Simulation summary

Within r²SCAN, H interstitial near the amorphous ZrO2/amorphous Al2O3 interface (depth of 1.4 Å in amorphous Al2O3 from interface 2, 1 O neighbor(s) in charge state +1, 1 Zr neighbor(s) in charge state -1, EF = E_VBM of a-ZrO2, referenced to molecular H2) (remark: one site in one model; includes a wider rearrangement of the stack; its depth differs with its charge; not checked against measurements) is found to have a ΔEf, charge state +1 of -2.63 eV.

An In atom (bonded to 5 O; 3.79 Å from the defect) at interstitial H (charge +1; as a hydroxyl; nearest metals Ga at 2.5 Å, In at 2.6 Å, In at 2.6 Å, In at 2.9 Å and In at 3.1 Å) in amorphous oxide with a metal composition of In:Ga:Zn = 5:1:3 was studied in LAK on r2SCAN geometries (remark: such values missed their lab check, which had only other elements; a learned potential made the glass), where its quadrupole coupling constant C_Q of ¹¹⁵In equals 321 MHz.

gaseous SF5Cl (name: chloropentafluorosulfur) was studied in G0W0@ωB97X-D3(BJ)//ωB97X-D3(BJ), where its vertical ionization energy from occupied level 1 (counted from the HOMO, degenerate levels as one) equals 13.0 eV, its vertical ionization energy from occupied level 2 (counted from the HOMO, degenerate levels as one) equals 14.9 eV, its vertical ionization energy from occupied level 3 (counted from the HOMO, degenerate levels as one) equals 15.6 eV, its vertical ionization energy from occupied level 4 (counted from the HOMO, degenerate levels as one) equals 16.2 eV, its vertical ionization energy from occupied level 5 (counted from the HOMO, degenerate levels as one) equals 16.8 eV and its vertical ionization energy from occupied level 6 (counted from the HOMO, degenerate levels as one) equals 17.4 eV.

Within optB88-vdW//rev-vdW-DF2, CH3 on CH3-covered Al/Ir-terminated IrAl(110) (7.8 CH3 per nm² precoverage) (slab cell with a surface area of 1.02 nm²) (remark: the same calculation in rev-vdW-DF2 missed its lab check on clean surfaces) is found to have an adsorption energy E_ads (negative = bound) of -0.81 eV and a change in adsorbate binding energy from the clean surface (positive = weakened, negative = strengthened) of 1.18 eV.

Within rev-vdW-DF2, the reaction Al(acac)* → Al* + acac* on Al-terminated NiAl(100) (acac: acetylacetonate) (remark: this method missed its lab check; DFT didn't follow the whole path) is found to have an activation barrier relative to the adsorbed reactant of 0.39 eV.

The substitutional-interstitial Ru-N pair (Ru on the Cu site) in CuAl2 (I4/mcm, tetragonal) (θ-phase, 96 lattice sites per supercell, pair distance 3.22 Å, sharing 2 host neighbours, N sitting next to 4 Al atoms) was studied in PBEsol on rescaled r2SCAN geometries (remark: not checked against measurements), where its Eb (positive if bound) equals -0.126 eV.

the polar Pca2₁ phase of ZrO2 with 6.25 cat.% Ca and 12.5 cat.% Nb (σ = 0, Zr26Nb4Ca2O64 SQS (one configuration), lowest path found for P reversal of 32 f.u., no constraint on the path) was studied in r²SCAN (remark: not checked against measurements), where its energy barrier for polarization reversal equals 19.5 meV per formula unit.

A gain peak (mostly the bend of CH bonded to two C and Ru) in the infrared difference spectrum (after less before, reacting groups only, field normal to the surface, 20 cm-1 line width) of the step RuCp2 → C10H9Ru* + H* (RuCp2 dissociates at a C-H bond of a ring) on clean Ru(0001) surface (1.0 nm² per periodic cell) was studied in r2SCAN+rVV10 (remark: such values missed their lab check in r2SCAN+rVV10; the product may have lower forms), where its band position (harmonic approximation) equals 1013 cm-1.

Within PBEsol on HSE06 geometries, the Ca(Zr) defect in monoclinic ZrO2 (charge -1, spin 1/2, about C1 symmetry, nucleus: O with 3 Zr at 2.05 to 2.22 Å, 2.68 Å from the atom with the most spin) (remark: this charge is never the stable one) is found to have a ¹⁷O hyperfine coupling (Axx + Ayy + Azz)/3 of -7.80 MHz, a uniaxial hyperfine constant b of the oxygen-17 nucleus (A∥ = a + 2b) of -13.7 MHz, a ¹⁷O nuclear quadrupole coupling e²Qq/h of -1.70 MHz and a local spin population from Voronoi analysis of 0.088 electrons.

The reaction C2H5* → H* + C2H4(g) (β-hydride elimination; the group's β H atom goes to a surface P atom that is bonded to its site) at two bonded surface atoms (In-C2H5 and bare P) on otherwise bare InP(111)A-(2 × 2) surface (in-plane supercell area 1.80 nm²) was studied in transition-state theory on rev-vdW-DF2//r2SCAN+rVV10 (remark: not checked against measurements; its electronic state is in doubt), where its log10 of k in 1/s for the activated step at a temperature of 400 °C equals 4.3, its log10 of k in 1/s for the activated step at a temperature of 550 °C equals 5.9 and its log10 of k in 1/s for the activated step at a temperature of 700 °C equals 6.9.

Within r2SCAN+rVV10//rev-vdW-DF2, the dissociation of adsorbed CNC(CH3)NC into adsorbed CNC(CH2)NC and H on Ni(111) (remark: not checked against measurements) is found to have a ΔEr (each adsorbed species calculated separately) of 0.63 eV.

An In atom (bonded to 6 O; to 5 O without the defect; 2.85 Å from the defect) at an O vacancy (charge +2; the missing O was bonded to 1 In and 2 Ga; nearest metals In at 2.2 Å, Ga at 2.4 Å, Ga at 2.8 Å, In at 2.9 Å and In at 3.4 Å) in In-Ga-O in the amorphous phase (In:Ga at. ratio 1:1) was studied in HSE06 on r2SCAN geometries (remark: such values missed their lab check, which had only other elements; a learned potential made the glass; includes a lasting rearrangement of the glass), where its quadrupole coupling constant C_Q of ¹¹⁵In equals 305 MHz.

interstitial N at the coincidence interface of NiAl(110) with N-terminated wurtzite AlN(000-1) (one solute atom per 0.93 nm², matched at 8:11 surface cells, rotated by 12.4°, AlN strained by 3.7% and -2.7%) was studied in GGA-PBEsol (remark: not checked against measurements; an idealized interface, with no sites tried inside the AlN), where its interstitial segregation energy from bulk NiAl at the lowest-energy segregation site (negative if exothermic) equals -2.01 eV.

A Ga atom (bonded to 4 O; 2.66 Å from the defect) at an O vacancy holding one H (charge -1; as H on metal; the missing O was bonded to 3 Ga; nearest metals Ga at 2.0 Å, Ga at 2.0 Å, Ga at 2.6 Å, Ga at 2.7 Å and Ga at 3.0 Å) in amorphous Ga2O3 was studied in HSE06 on r2SCAN geometries (remark: such values missed their lab check; a learned potential made the glass; metals trap two of the electrons), where its ⁷¹Ga quadrupolar coupling constant C_Q equals 9.5 MHz.

Within LC-ωPBE-D3(BJ)/SMD//B3LYP-D4, the Ti-O bond-breaking step in wet etching of TiO2 (modeled by the Ti(OH)3-OTi(OH)3 cluster) by liquid water (no added explicit water, 1 mol L⁻¹ etchant, hydrolytic cleavage path) (remark: this method missed its lab check; includes the metal's uptake of water; the metal may hold too few waters; forms with a further bridge, which can be much lower, were left out) is found to have a Gibbs free energy of the reactant complex relative to the separated reactants at 25 °C of 4.1 kJ mol⁻¹, a G(TS) − ΣG(isolated reactants) for Ti–O bond cleavage at 25 °C of 48.7 kJ mol⁻¹ and a G_rel of the product complex (25 °C, reference: infinitely separated reactants) of 34.5 kJ mol⁻¹.

K on Ru's site in RuAl (Pm-3m) was studied in r²SCAN (remark: not checked against measurements; may not be converged with the cell's size), where its K impurity formation energy, referenced to bulk K and bulk Ru equals 5.56 eV.

Within r2SCAN on r2SCAN+rVV10 geometries, a Si atom (bonded to 3 Cl and Si) of intact adsorbed Si2Cl6 on amorphous HfO2 surface at a coverage of 6.7 OH per nm² (surface concentration Γ = 0.84 nm⁻²) (remark: one small patch, and a learned potential made the glass; at best metastable, as a reacted form is lower) is found to have a Bader atomic charge q(Si) in the electronic ground state of 1.91 e, an atoms-in-molecules (AIM) charge on Si with the core vacancy present and its charge counted of 1.37 e and a core-hole-induced increase in the adsorbate's Bader electron count (overestimates CT) of 0.13.

Within ωB97M-V/SMD//B3LYP-D4, Ge–Si bond cleavage in Ge(SiH3)2(OH)-SiH3 (SiGe cluster model) by OH⁻ and N(CH3)4⁺ in aqueous solution (with 3 extra water molecules treated explicitly, 1 mol L⁻¹ preassembled etchant, via an associative pathway) (remark: this method missed its lab check; the change with temperature is unreliable; ωB97M-V's barriers for Ge and SiGe are far above those from measured etch rates) is found to have a ΔG‡ at 80 °C (maximum rise in G from the reactants or any prior minimum) of 94.9 kJ mol⁻¹ and a log10(k_Eyring/s⁻¹) per bond at 80 °C with 1 mol/L pre-associated etchant of -1.2.

Within HISS, the As(Si)-C(O) associate in alpha-quartz SiO2 (P3221, trigonal) (spin-polarized, total moment 0 μB at charge state -1 and 1 μB at charge state -2, not the lowest-energy structure but a metastable one at charge state -1) (remark: it has rearranged away from the named sites; one charge is never the lowest (negative U); the pair isn't bound at some charges; this method missed its lab check) is found to have a transition level ε(-1/-2) measured from the VBM of 7.95 eV and a transition level ε(-1/-2) measured down from the CBM of 1.02 eV.

Within harmonic transition-state theory on r2SCAN+rVV10//rev-vdW-DF2, the reaction Ir(MeCp)(chd)* → Ir(cyclo[C(CH2)CHCHCHCH])(chd)* + H* on Ir(211) precovered with 7.7 NH per nm² (1.82 nm² cell, chd: 1,3-cyclohexadiene) (remark: the same calculation in rev-vdW-DF2 missed its lab check on clean surfaces' barriers; an adsorbate's ring lies on the surface, and has nearly left its metal; may be too fast, as any rise to the separated fragments isn't counted) is found to have a base-10 logarithm of the forward reaction rate constant in s⁻¹ at 200 °C of 4.2, a base-10 logarithm of the forward reaction rate constant in s⁻¹ at 300 °C of 5.7 and a base-10 logarithm of the forward reaction rate constant in s⁻¹ at 400 °C of 6.8.

Within r²SCAN, Ca-doped polar orthorhombic Hf0.75Zr0.25O2 (Pca2₁) with Ca on 6.25% of cation sites and charge-compensating vacancies on 3.12% of O sites (at zero stress, single quasirandom Hf23Zr7Ca2O62 supercell without domain walls, tensor axes: 1 long axis, 3 along P (P = 0 in fluorite)) (remark: not checked against measurements) is found to have a stiffness tensor element c11 of 350 GPa, a stiffness tensor element c22 of 374 GPa, a stiffness tensor element c33 of 380 GPa, a stiffness tensor element c23 of 126 GPa, a stiffness tensor element c13 of 110 GPa and a stiffness tensor element c12 of 139 GPa.

Interstitial Ru in Si2CN4 (Aea2) was studied in DD-RSH-CAM (remark: a lower state may be missing; this method missed its lab check on levels), where its free-to-bound emission linewidth at 300 K (hole capture in charge state 0) equals 0.87 eV.

Within rev-vdW-DF2, TaH3(cyclo[CCHCHCHCH])Cp adsorbed on N-terminated ε-TaN(10-11) (remark: an adsorbate's ring lies on the surface, and has nearly left its metal) is found to have a total net Bader charge summed over the adsorbate atoms of -1.04 e, a change in work function due to adsorption of one adsorbate per 1.96 nm² of -0.62 eV and a largest harmonic frequency of the adsorbed species of 3164 cm-1.

the gas-phase abstraction Rh(EtCp)(CO)2 + Br → Rh(cyclo[C(CHCH3)CHCHCHCH])(CO)2 + HBr was studied in ωB97X-D3(BJ), where its C–H bond distance (reacting bond, first reactant) equals 1.10 Å, its C-H Mayer BO (reacting bond, reactant 1) equals 0.94, its q_Hirshfeld(Rh) in the first reactant equals 0.21 e and its Hirshfeld atomic charge of the carbon at the reaction centre in the first reactant equals -0.07 e.